Formula; Symmetry; System; Theory; Remark; Result
cubic ScN(110) surface; -; slab thickness = 12.8 Å; DFT (PBE); -; electron affinity 3.1 eV
GaAlNAs; R3m; Te substituting for As, 1 in 7; SevenNet-0 (machine-learned potential); -; substitution energy 0.3 eV
Mg2SnSiN4(100) surface; I-4, no. 82; slab thickness = 9.4 Å; HSE06 hybrid DFT; -; calculated smallest direct gap 0.510 eV
Sn4S7Se; R3m, no. 160; -; HSE06@PBE; -; "calculated widest gap near the Fermi level 1.708 eV; calculated gap between filled and empty levels 1.708 eV"
NiCuAlIn; I4/mmm, no. 139; -; DFT (PBE); -; "density 7.492 g/cm³; mean distance to the nearest neighbour 2.649 Å; lattice constant a 4.342 Å; lattice constant c 12.42 Å; mean distance from Al to its 14 nearest neighbours 2.846 Å; mean distance from In to its 14 nearest neighbours 2.846 Å"
Be2YNbSi2; P-3m1; neutral Si-on-Nb antisite, under +2% of biaxial strain in the (0001) plane (on the ordered crystal's own axes), 24-atom cell; DFT (PBEsol); -; "mean outward shift of the defect site's first shell of neighbours -0.020 Å; largest shift of a host atom 0.051 Å"
bulk Janus 3R-MoSSe; -; two-dimensional (2D) nanosheet, thickness of 3 layers; WC; doubtful; work function 3.8 eV
WSSe; Cm; sheet, 2 layers; DFT (PBE); doubtful; ionization potential 5.1 eV
NaNbO3; R3c; (11-20) surface, 8.1 Å film; DFT (PBE); doubtful: it includes the strain energy of another functional's geometry; surface energy 0.9 J/m2
Al4P3As; Cm, no. 8; -; r2SCAN meta-GGA; -; static dielectric constant 10
Cs2KScV2O8; P3m1; -; DFT (PBE); -; volume 18 Å³/atom
WSn2; P6222; (0001) surface, 7.5 Å film; r2SCAN meta-GGA; -; surface energy 1.1 J/m2